Calculated properties

At the LDA level, ordered GeSe0.5Te0.5 (Cm) (biaxially strained by +2% in the (010) plane) (remark: doubtful: the gap is so narrow that the bands may be inverted) shows a reciprocal of the direction-averaged inverse hole effective mass of 0.086 m_e.
At the PBE level, Ta2O5 (Pbam) (remark: doubtful: it includes the strain energy of another functional's geometry) shows a ΔEf of -2.88 eV/atom. In experiments on Ta2O5 (phase not stated), the formation enthalpy is -2091.6 kJ/mol (298 K).